Cl solute at the Σ17 (530)[001] symmetrical tilt GB in bcc Mo, one solute atom per 0.87 nm²; RPBE (remark: only its sign in r2SCAN was checked against measurements); Rice-Wang change in the work of separation per solute atom (negative if embrittling) (solute left where the cleavage finds it) -4.03 eV
one Cu atom on free-standing monolayer 1H-MoS2 with two S vacancies, one in each face and as close as they can be, at 6% biaxial tension; HSE06+rVV10 on r2SCAN+rVV10 geometries (remark: the same calculation in r2SCAN+rVV10 missed its lab check); binding energy (at its deepest site, against the free atom, positive if bound) 3.93 eV; energy relative to the free atom (at the transition state for passing through) -3.97 eV; energy relative to an adatom on the pristine sheet (at its deepest site) -1.56 eV; energy relative to an adatom on the pristine sheet (at the transition state for passing through) -1.60 eV
a single Mo adatom on bare TaC(100); r2SCAN+rVV10; distance to the nearest C atom (at its lowest site) 1.89 Å; height above the clean surface's outermost atom (at its lowest site) 1.77 Å; Bader charge (at its lowest site) 0.07 e; magnitude of its Hirshfeld spin moment (at its lowest site) 1.25 μB
α-quartz SiO2 [P3221], B on Si's site next to N on O's site, charge +1, spin 1/2, about C1 symmetry, nucleus: Si with 3 O at 1.59 to 1.60 Å and 1 N at 1.89 Å, 1.89 Å from the atom with the most spin; PBEsol on HSE06 geometries; net spin on the atom (in its Voronoi cell) 0.004 electrons